According to rSCAN, CuO (P4₂/mmc, no. 131) has a N(E) within ~0.2 eV of EF of 0.537 states/eV per atom and a mean carrier speed at the Fermi energy of 3.078 10⁵ m/s.